Simulation summary

DFT (r2SCAN) run on hexagonal HfOsAs [P-62m] finished: density of states at the Fermi energy including spin-orbit interaction = 0.54 per eV per atom